Crystal; Case; Theory; Remark; Result
a-InGaZnO (In:Ga:Zn = 3:1:2); "O atom (bonded to 1 In, 1 Ga and 2 Zn; 3.76 Å from the defect) at interstitial H (charge +1; as a hydroxyl; nearest metals Zn at 2.3 Å, Zn at 2.3 Å, In at 2.6 Å, In at 2.9 Å and In at 3.0 Å)"; LAK on r²SCAN geometries; "such values missed their lab check; a learned potential made the glass"; oxygen-17 quadrupolar coupling C_Q 3.46 MHz
amorphous InGaZnO4 of low density (4.75 g/cm³); O atom (bonded to 2 In, 1 Ga and 1 Zn at 1.91 to 2.27 Å), defect-free, quenched sample 4; LAK on r²SCAN geometries; "such values missed their lab check; a learned potential made the glass"; oxygen-17 quadrupolar coupling C_Q 1.73 MHz
amorphous ternary oxide containing indium and gallium in a mole ratio of 2 to 1; "O atom (bonded to 1 In and 2 Ga; 2.49 Å from the defect) at an O vacancy holding two H (charge 0; as two H on metals; the missing O was bonded to 3 In and 1 Ga; nearest metals Ga at 1.9 Å, In at 2.2 Å, In at 2.3 Å, In at 2.5 Å and In at 3.4 Å)"; LAK on r²SCAN geometries; "such values missed their lab check; a learned potential made the glass; the sign means little, as η is near 1"; oxygen-17 quadrupolar coupling C_Q 3.63 MHz
a-InGaZnO (In:Ga:Zn = 2:1:1); "O atom (bonded to 1 In and 2 Ga; 3.36 Å from the defect) at an O vacancy holding one H (charge -1; as H on metal; the missing O was bonded to 1 In and 2 Ga; nearest metals Ga at 1.8 Å, In at 2.1 Å, Ga at 2.7 Å, In at 3.2 Å and Zn at 3.3 Å)"; LAK on r²SCAN geometries; "such values missed their lab check; a learned potential made the glass; it may ionize in a larger cell; metals trap two of the electrons, and in HSE06 such forms are almost never as stable as charge +1; includes a lasting rearrangement of the glass"; oxygen-17 quadrupolar coupling C_Q 4.63 MHz
a-InGaZnO (In:Ga:Zn = 4:1:1); O atom (bonded to 3 In and 1 Zn at 2.06 to 2.38 Å), defect-free, quenched sample 3; r²SCAN; "such values missed their lab check; a learned potential made the glass; the sign means little, as η is near 1"; "oxygen-17 quadrupolar coupling C_Q 3.42 MHz; EFG tensor asymmetry 0.91"
amorphous In-Ga-Zn oxide (In:Ga:Zn = 3:1:1); "O atom (bonded to 2 In and 1 Ga; 2.65 Å from the defect) at interstitial H (charge -1; as H on metal; nearest metals Ga at 1.7 Å, In at 1.8 Å, Zn at 2.7 Å, In at 3.2 Å and In at 3.3 Å)"; r²SCAN; "such values missed their lab check; a learned potential made the glass; usually not the lowest form at this charge"; "oxygen-17 quadrupolar coupling C_Q 2.87 MHz; EFG tensor asymmetry 0.62"
a-InGaZnO (In:Ga:Zn = 1:1:4); "O atom (bonded to 2 In and 1 Zn; 3.04 Å from the defect) at an O vacancy holding one H (charge -1; as H on metal; the missing O was bonded to 1 In and 2 Zn; nearest metals Zn at 1.9 Å, Zn at 1.9 Å, In at 2.5 Å, Zn at 3.0 Å and Ga at 3.1 Å)"; LAK on r²SCAN geometries; "such values missed their lab check; a learned potential made the glass; metals trap two of the electrons, and in HSE06 such forms are almost never as stable as charge +1; includes a lasting rearrangement of the glass"; oxygen-17 quadrupolar coupling C_Q 5.32 MHz
amorphous In-Ga-Zn oxide (In:Ga:Zn = 2:3:1); "O atom (bonded to 2 In and 2 Ga; 2.80 Å from the defect) at an O vacancy (charge +2; the missing O was bonded to 1 In and 2 Ga; nearest metals In at 2.2 Å, Ga at 2.2 Å, Ga at 2.3 Å, In at 3.4 Å and Zn at 3.4 Å)"; r²SCAN; "such values missed their lab check; a learned potential made the glass"; "oxygen-17 quadrupolar coupling C_Q -2.74 MHz; EFG tensor asymmetry 0.72"
amorphous Ga-Zn oxide (Ga:Zn = 1:2); "O atom (bonded to 2 Ga and 2 Zn; 3.33 Å from the defect) at an O vacancy (charge 0; the missing O was bonded to 1 Ga and 2 Zn; nearest metals Zn at 1.4 Å, Ga at 1.5 Å, Zn at 2.2 Å, Ga at 3.2 Å and Ga at 3.5 Å)"; LAK on r²SCAN geometries; "such values missed their lab check; a learned potential made the glass"; oxygen-17 quadrupolar coupling C_Q 3.52 MHz
a-InGaZnO (In:Ga:Zn = 1:1:2); O atom (bonded to 3 In and 1 Ga at 1.85 to 2.37 Å), defect-free, quenched sample 3; r²SCAN; "such values missed their lab check; a learned potential made the glass"; "oxygen-17 quadrupolar coupling C_Q -3.27 MHz; EFG tensor asymmetry 0.46"
a-InGaZnO (In:Ga:Zn = 2:2:1); O atom (bonded to 1 In, 1 Ga and 1 Zn at 1.84 to 2.08 Å), defect-free, quenched sample 1; r²SCAN; "such values missed their lab check; a learned potential made the glass"; "oxygen-17 quadrupolar coupling C_Q 4.79 MHz; EFG tensor asymmetry 0.40"
amorphous In-Ga-Zn oxide (In:Ga:Zn = 5:1:6); "O atom (bonded to 2 In and 2 Zn; 3.27 Å from the defect) at interstitial H (charge -1; as H on metal; nearest metals In at 1.9 Å, Zn at 1.9 Å, Zn at 3.0 Å, In at 3.1 Å and In at 3.3 Å)"; LAK on r²SCAN geometries; "such values missed their lab check; a learned potential made the glass; usually not the lowest form at this charge"; oxygen-17 quadrupolar coupling C_Q 2.29 MHz
a-InGaZnO (In:Ga:Zn = 5:1:3); "O atom (bonded to 3 In; 3.06 Å from the defect) at interstitial H (charge -1; as H on metal; nearest metals Zn at 1.7 Å, In at 1.9 Å, In at 2.9 Å, Zn at 3.1 Å and In at 3.5 Å)"; LAK on r²SCAN geometries; "such values missed their lab check; a learned potential made the glass; usually not the lowest form at this charge; includes a lasting rearrangement of the glass"; oxygen-17 quadrupolar coupling C_Q 5.65 MHz
amorphous Ga-Zn oxide (Ga:Zn = 2:1); "O atom (bonded to 2 Ga and 1 Zn; 2.93 Å from the defect) at an O vacancy holding two H (charge +2; as one H on metal and a hydroxyl; the missing O was bonded to 3 Ga; nearest metals Ga at 1.6 Å, Ga at 2.0 Å, Ga at 2.3 Å, Zn at 3.1 Å and Ga at 3.2 Å)"; r²SCAN; "such values missed their lab check; a learned potential made the glass"; "oxygen-17 quadrupolar coupling C_Q 5.87 MHz; EFG tensor asymmetry 0.60"
a-InGaZnO (In:Ga:Zn = 3:2:1); "O atom (bonded to 3 In; 3.96 Å from the defect) at interstitial H (charge +1; as a hydroxyl; nearest metals In at 2.5 Å, In at 2.7 Å, In at 2.7 Å, In at 2.9 Å and Ga at 2.9 Å)"; r²SCAN; "such values missed their lab check; a learned potential made the glass"; "oxygen-17 quadrupolar coupling C_Q 3.72 MHz; EFG tensor asymmetry 0.49"
a-InGaZnO (In:Ga:Zn = 2:1:2); O atom (bonded to 3 In at 2.07 to 2.20 Å), defect-free, quenched sample 1; LAK on r²SCAN geometries; "such values missed their lab check; a learned potential made the glass"; oxygen-17 quadrupolar coupling C_Q 3.86 MHz
a-InGaZnO (In:Ga:Zn = 4:2:3); "O atom (bonded to 2 In, 1 Ga and 1 Zn; 3.20 Å from the defect) at interstitial H (charge -1; as a hydroxyl; nearest metals Zn at 2.3 Å, Zn at 2.5 Å, Zn at 2.7 Å, In at 2.7 Å and In at 2.8 Å)"; HSE06 on r²SCAN geometries; "such values missed their lab check; a learned potential made the glass; it may ionize in a larger cell; metals trap two of the electrons, and in HSE06 such forms are almost never as stable as charge +1"; oxygen-17 quadrupolar coupling C_Q 2.78 MHz
a-InGaZnO (In:Ga:Zn = 2:1:3); "O atom (bonded to 3 In and 1 Zn; 2.76 Å from the defect) at an O vacancy holding one H (charge +1; as H on metal; the missing O was bonded to 2 In and 1 Zn; nearest metals Zn at 1.8 Å, In at 2.0 Å, In at 2.3 Å, In at 3.3 Å and Zn at 3.5 Å)"; HSE06 on r²SCAN geometries; "such values missed their lab check; a learned potential made the glass; the sign means little, as η is near 1"; oxygen-17 quadrupolar coupling C_Q -0.90 MHz
amorphous In₂O₃; "O atom (bonded to 3 In; 3.11 Å from the defect) at an O vacancy holding one H (charge -1; as H on metal; the missing O was bonded to 3 In; nearest metals In at 1.4 Å, In at 1.9 Å, In at 2.3 Å, In at 3.1 Å and In at 3.8 Å)"; r²SCAN; "such values missed their lab check; a learned potential made the glass; metals trap two of the electrons, and in HSE06 such forms are almost never as stable as charge +1"; "oxygen-17 quadrupolar coupling C_Q 5.22 MHz; EFG tensor asymmetry 0.48"
amorphous Ga₂O₃; "O atom (bonded to 3 Ga; 1.52 Å from the defect) at interstitial H (charge +1; as a hydroxyl; nearest metals Ga at 2.2 Å, Ga at 2.3 Å, Ga at 2.6 Å, Ga at 2.9 Å and Ga at 2.9 Å)"; HSE06 on r²SCAN geometries; "such values missed their lab check; a learned potential made the glass; includes a lasting rearrangement of the glass"; oxygen-17 quadrupolar coupling C_Q 4.75 MHz